[r2SCAN+rVV10] CH4 adsorbate on hydroxylated monoclinic HfO2(-111) with surface densities of 2.3 nm⁻² terminal OH, 2.3 nm⁻² bridging OH and 2.3 nm⁻² H2O, 0.76 intact molecules per nm²: deformation energy of the substrate = 0.01 eV, ΔE_def of the adsorbate = 0.00 eV, interaction energy (E_int) of the distorted fragments, adsorbate and surface = -0.25 eV, non-local van der Waals contribution to the adsorption energy = -0.14 eV, ΔZPVE upon adsorption = 0.03 eV, ω_max of the adsorbate (harmonic) = 3150 1/cm